Computed values

* La2Ni3AuAs4 in P-4m2, neutral La vacancy, 30-atom cell: GGA-PBEsol density of electronic states g(E) within roughly 0.4 eV on either side of the Fermi level 0.482 states/eV per atom
* AgIn4 in I4/m, No. 87, (110) surface, film thickness 9.8 Å: optB88-vdW (remark: doubtful: the k-mesh, or the interpolation on it, may be too coarse) density of electronic states g(E) within roughly 0.2 eV on either side of the Fermi level 0.475 states/eV per atom